{"formula": "CCCHCC_ad on the CoAl(110) facet terminated by both Al and Co and already bearing AlCl at a surface density of 5.5 nm⁻²", "case": "0.91 nm² cell", "xc": "optB88-vdW//rev-vdW-DF2", "remark": "the same calculation in rev-vdW-DF2 missed its lab check on clean surfaces", "formation energy w.r.t. CH4(g) + H2(g) [eV]": 7.97, "change in adsorption energy relative to the clean surface (positive = weaker binding) [eV]": 0.93}
{"formula": "Pd in place of one N atom in the top plane of the TiN(100) surface", "case": "Pd relaxes off the site", "xc": "r2SCAN+rVV10 on rescaled rev-vdW-DF2 geometries", "remark": "the same calculation in rev-vdW-DF2 missed its lab check on pure metals", "E_sub(Pd_N), references solid Pd and gaseous NH3 − 3/2 H2 [eV]": 1.97, "ΔE_seg (this site minus the equivalent site at 4.3 Å depth) [eV]": -4.56}